First-principles data

* the reaction Ru(acac)2(CO)2* → Ru(acac)(CO)2* + acac* on Ru(0001), acac: acetylacetonate: harmonic transition-state theory on r²SCAN+rVV10//rev-vdW-DF2 (remark: the same calculation in rev-vdW-DF2 missed its lab check on barriers; a ligand is bound by another atom than usual; DFT didn't follow the whole path) log10 of the backward rate constant in s⁻¹ (300 °C, per site at unit coverages) -7.0